Computed values

[LAK on r2SCAN geometries] low-density amorphous InGaZnO₄ (4.75 g/cm³), O atom (bonded to 1 In and 2 Zn; 4.00 Å from the defect) at an O vacancy (charge 0; the missing O was bonded to 3 In; nearest metals In at 1.9 Å, In at 2.0 Å, In at 3.0 Å, Zn at 3.3 Å and In at 3.6 Å) (remark: such values missed their lab check; a learned potential made the glass; the sign means little, as η is near 1): C_Q (e²qQ/h) of ¹⁷O = -3.63 MHz
[r2SCAN with semicore states] amorphous In-Ga-Zn-O (In:Ga:Zn = 3:1:2), O atom (bonded to 2 In and 1 Ga at 1.85 to 2.17 Å), undefected host, quenched structure no. 4 (remark: such values missed their lab check; a learned potential made the glass): C_Q (e²qQ/h) of ¹⁷O = 4.40 MHz
[r2SCAN] amorphous In-Ga-Zn-O (In:Ga:Zn = 2:2:1), O atom (bonded to 2 In and 1 Ga; 2.51 Å from the defect) at interstitial H (charge -1; as H on metal; nearest metals In at 1.9 Å, In at 2.0 Å, Ga at 2.8 Å, Ga at 3.0 Å and In at 3.3 Å) (remark: such values missed their lab check; a learned potential made the glass; usually not the lowest form at this charge): C_Q (e²qQ/h) of ¹⁷O = 5.28 MHz, asymmetry parameter of the nuclear quadrupole interaction = 0.07
[LAK on r2SCAN geometries] non-crystalline In-Zn oxide of metal composition In:Zn = 1:3, O atom (bonded to 1 In and 3 Zn at 1.98 to 2.18 Å), undefected host, quenched structure no. 1 (remark: such values missed their lab check; a learned potential made the glass): C_Q (e²qQ/h) of ¹⁷O = 2.15 MHz
[LAK on r2SCAN geometries] amorphous In-Ga-Zn-O (In:Ga:Zn = 2:1:2), O atom (bonded to 2 Ga and 2 Zn; 2.53 Å from the defect) at interstitial H (charge -1; as a hydroxyl; nearest metals Zn at 2.4 Å, Ga at 2.5 Å, Ga at 2.6 Å, In at 2.8 Å and Ga at 2.8 Å) (remark: such values missed their lab check; a learned potential made the glass; the structure isn't a minimum in HSE06; it may ionize in a larger cell; metals trap two of the electrons, and in HSE06 such forms are almost never as stable as charge +1; includes a lasting rearrangement of the glass): C_Q (e²qQ/h) of ¹⁷O = 2.54 MHz